Simulation summary

| formula | symmetry | method | result |
|---|---|---|---|
| ErPdGa2 | Cmcm | r²SCAN | electrons per atom (filled shells, Er 5d) 2.1; band centre from the Fermi level (filled shells, Er 5d) -2.64 eV; electrons per atom (filled shells, Pd 4d) 9.2; band centre from the Fermi level (filled shells, Pd 4d) -3.60 eV; electrons per atom (filled shells, Ga 4s) 1.0; band centre from the Fermi level (filled shells, Ga 4s) -6.78 eV |
| NaAgCd2Cl6 | C2/c | r2SCAN+rVV10 | electrons per atom (filled shells, Ag 4d) 9.9; band centre from the valence band top (filled shells, Ag 4d) -1.55 eV; electrons per atom (filled shells, Cd 4d) 10; band centre from the valence band top (filled shells, Cd 4d) -7.88 eV; electrons per atom (filled shells, Cl 3p) 5.7; band centre from the valence band top (filled shells, Cl 3p) -2.69 eV |
| C16H12CoN6S2 | C2/c | r2SCAN+rVV10 | electrons per atom (filled shells, H 1s) 0.6; band centre from the valence band top (filled shells, H 1s) -6.79 eV; electrons per atom (filled shells, S 3p) 4.3; band centre from the valence band top (filled shells, S 3p) -2.31 eV |
| LaY3In2 | Pmc21 | r²SCAN | electrons per atom (filled shells, La 5d) 2.3; band centre from the Fermi level (filled shells, La 5d) -1.29 eV; electrons per atom (filled shells, La 4f) 0.1; band centre from the Fermi level (filled shells, La 4f) -0.74 eV; electrons per atom (filled shells, Y 4d) 1.9; band centre from the Fermi level (filled shells, Y 4d) -1.39 eV |